DFT results

gallium(II) sulfide (GaS), Ga_S^{0} defect in a sheet, 36 atoms per supercell by r2SCAN+rVV10 (remark: doubtful) → work function 5.15 eV
niobium disilicide (NbSi2), thin (0001)-oriented layer, thickness of about 9 Å, with substitution of the outermost Nb by V by PBE → work function 4.21 eV
(001)-oriented WGeSi surface (Cmcm, No. 63), 7.0 Å thick by r2SCAN → work function 4.39 eV
Na2HgO2, (110) film, about 7 Å thick, with Cu for the outermost Hg by PBE → work function 4.25 eV
(0001)-oriented Zr3C2 surface (R-3c, No. 167), 10.7 Å thick by PBE → work function 4.28 eV
(0001)-oriented C40 molybdenum disilicide surface, 13.1 Å thick by LDA → work function 4.45 eV [observed: MoSi2 (I4/mmm): work function = 4.73 eV]
(10-10)-oriented FeCo2Si6 surface (P-3m1, No. 164), 6.5 Å thick by PBEsol (remark: doubtful) → work function 4.78 eV
(110)-oriented skutterudite rhodium triantimonide surface, 16.3 Å thick by r2SCAN → work function 4.62 eV
(100)-oriented PdNiGe2 surface (Pmn21, No. 31), 3.5 Å thick by PBE → work function 4.80 eV
(110)-oriented TiGeSi surface (F222, No. 22), 6.4 Å thick by PBEsol → work function 4.67 eV
WMoTe4, Sb_Te defect (next to 2 Mo and 1 W) in a sheet, site fraction 1/24 by BLYP (remark: doubtful) → work function 4.58 eV
PdAs2 (I4/mmm), sheet, 2 layers by PBE+D3(BJ) → work function 4.47 eV
IrO2, (100) film, about 11 Å thick, with S for the outermost O by PBE → work function 5.34 eV
(111)-oriented fcc barium surface, 10.7 Å thick by r2SCAN → work function 2.32 eV [observed: Ba (Im-3m): work function = 2.48 eV (polycrystal, photoelectric)]
dititanium oxide (Ti2O), thin (10-10)-oriented layer, roughly 10 angstroms thick by PW91 → work function 3.57 eV
CoNiSi4 (P4/mmm), (101) surface, 9.2 Å film by PBE → work function 5.01 eV